formula	symmetry	functional	result
CoLaSi	P4/nmm	r²SCAN+rVV10	mean Bader basin volume (La) 25.3 Å³; mean Bader basin volume (Co) 13.6 Å³; mean Bader basin volume (Si) 20.2 Å³
rhombohedral Fe17Gd2	R-3m	r²SCAN	mean Bader basin volume (Gd) 16.8 Å³; mean Bader basin volume (Fe) 13.5 Å³
NiZn2Ga	P63/mmc	r²SCAN	volume 13.7 Å³/atom
Ga3La4	R-3	r²SCAN	electrons per atom (filled shells, La 5d) 2.2; band centre from the Fermi level (filled shells, La 5d) -1.65 eV; electrons per atom (filled shells, La 4f) 0.2; band centre from the Fermi level (filled shells, La 4f) -0.83 eV; electrons per atom (filled shells, Ga 4s) 1.2; band centre from the Fermi level (filled shells, Ga 4s) -5.76 eV